cubic perovskite CsSnF3 | PBEsol | density: 4.884 g/cm³ | mean distance to the nearest neighbour: 2.554 Å | lattice constant a: 4.717 Å | mean distance from the Sn site to its 6 nearest neighbours: 2.358 Å
Ti2RuAl (space group P4/mmm) | PBEsol | density: 6.284 g/cm³ | mean distance to the nearest neighbour: 2.682 Å | lattice constant a: 4.257 Å | lattice constant c: 3.263 Å | mean distance from the Ru site to its 12 nearest neighbours: 2.791 Å
HfZr3S8 (space group I-42m) | PBE | density: 4.684 g/cm³ | mean distance to the nearest neighbour: 2.519 Å | lattice constant a: 6.246 Å | lattice constant c: 12.88 Å | mean distance from the S site to its 2 nearest neighbours: 2.553 Å
Ni3In3Sn2 (space group No. 25) | PBEsol | density: 7.996 g/cm³ | mean distance to the nearest neighbour: 2.510 Å | lattice constant a: 4.569 Å | lattice constant b: 7.456 Å | lattice constant c: 4.620 Å | mean distance from the In site to its 12 nearest neighbours: 3.119 Å
AuMn2TiO4 (space group Pmmm) | LDA | density: 7.806 g/cm³ | mean distance to the nearest neighbour: 2.023 Å | lattice constant a: 2.968 Å | lattice constant b: 4.030 Å | lattice constant c: 7.448 Å | mean distance from the Ti site to its 6 nearest neighbours: 1.978 Å
Ba2HfPbO6 (space group P4/mmm) | PBE | density: 8.117 g/cm³ | mean distance to the nearest neighbour: 2.278 Å | lattice constant a: 6.020 Å | lattice constant c: 4.269 Å | mean distance from the Hf site to its 6 nearest neighbours: 2.092 Å
WC (space group No. 186) | PBEsol | density: 13.02 g/cm³ | mean distance to the nearest neighbour: 1.998 Å | lattice constant a: 3.119 Å | lattice constant c: 17.79 Å | mean distance from the W site to its 4 nearest neighbours: 2.032 Å [lab value: WC (hexagonal, P-6m2): density 15630 kg/m³]
Cd2ZrSiO6 (space group No. 225) | PBEsol | density: 6.607 g/cm³ | mean distance to the nearest neighbour: 1.981 Å | lattice constant a: 7.620 Å | mean distance from the Zr site to its 6 nearest neighbours: 2.042 Å